crystal  symmetry  functional  occupied Pd d-band center [eV]
YPdGe  Imm2  r2SCAN meta-GGA  -3.51
Gd₂Pd₂In  P4/mbm  r2SCAN meta-GGA  -3.38
MgPdAl  Pnma  r2SCAN meta-GGA  -3.84